First-principles data

[DFT (r2SCAN)] cubic perovskite potassium trifluoroferrate(II), point defect Sr_K, substitution level 1/8: DOS spin polarization near E_F = -99.72 %, total spin magnetic moment of the cell = 31 Bohr magnetons, largest local magnetic moment (spin contribution) = 3.476 Bohr magnetons
[DFT (r2SCAN)] intermetallic TiPdNiAu, film, in (100) orientation,, ~8 Å thick, outermost Au replaced by Ag: DOS spin polarization near E_F = 9.26 %, largest local magnetic moment (spin contribution) = 0.582 Bohr magnetons
[hybrid DFT (HSE06)] MnPt2Sn4 (R-3m), (10-11) surface, 11.1 Å film (remark: doubtful): DOS spin polarization near E_F = -3.39 %
[DFT (PBEsol)] Mg5MnPt6 (Immm), (001) surface, 6.2 Å film: DOS spin polarization near E_F = 0.64 %, largest local magnetic moment (spin contribution) = 3.674 Bohr magnetons
[DFT (PBEsol)] cubic nickelous oxide (NiO) (Fm3̄m) (remark: not the ground state; doubtful): DOS spin polarization near E_F = -20.26 %
[DFT (r2SCAN)] cubic intermetallic Hf₃V (Fm3̄m) (remark: doubtful): DOS spin polarization near E_F = -33.98 %
[hybrid DFT (HSE06)] MnCoTe2 (P-4m2), sheet, 1 layer (remark: doubtful): DOS spin polarization near E_F = 77.26 %
[hybrid DFT (HSE06)] tetragonal intermetallic Mg₃Sc₄Rh (110) surface (P4/mmm), 6.9 Å thick (remark: doubtful): DOS spin polarization near E_F = 7.56 %, largest local magnetic moment (spin contribution) = 0.273 Bohr magnetons
[DFT (PBEsol)] Ruddlesden-Popper Fe₂O₇Sr₃, point defect H_O (site 1 of 3), substitution level 1/28 (remark: doubtful): DOS spin polarization near E_F = -40.17 %
[DFT (r2SCAN)] Sr2TiRuO6 (Fm-3m): DOS spin polarization near E_F = -98.41 %, largest local magnetic moment (spin contribution) = 1.248 Bohr magnetons
[r2SCAN+rVV10] VNi14Ge (P4/mmm), neutral Ni vacancy (site 3 of 5), 32-atom cell (remark: doubtful): DOS spin polarization near E_F = -60.05 %, total spin magnetic moment of the cell = 12.18 Bohr magnetons, largest local magnetic moment (spin contribution) = 0.964 Bohr magnetons
[r2SCAN+rVV10] monoclinic Mo₂S₃Se₅V₂ (Pm), point defect Nb_Mo (next to 4 S and 2 Se), substitution level 1/4: DOS spin polarization near E_F = -19.95 %, largest local magnetic moment (spin contribution) = 0.902 Bohr magnetons